| Crystal | Space group | System | Theory | Remark | Result | experiment |
|---|---|---|---|---|---|---|
| RbSrCO3F | - | (11-20) film, about 8 Å thick, with S for the outermost O | LDA | - | calculated lowest direct band-gap energy E_dir 2.975 eV | - |
| HfZr2CN2 | Immm, no. 71 | - | PET-MAD-S 1.6 (machine-learned potential) | without LO-TO splitting | highest optical phonon frequency at Γ 556 cm-1 | - |
| fcc indium (001) surface | - | 7.2 Å thin film | PET-MAD-S 1.6 (machine-learned potential) | - | γ_surf 0.37 J/m² | In (I4/mmm): mean surface energy 0.63 J/m² (generally measured just below melting point) |
| ordered Sn0.5Ge0.5 (0001) surface | R-3m, no. 166 | hydrogen-terminated film, 14.1 Å thick | PBEsol | - | E_surf with the bulk solid and H2 molecules as reference states 0.423 J/m² | - |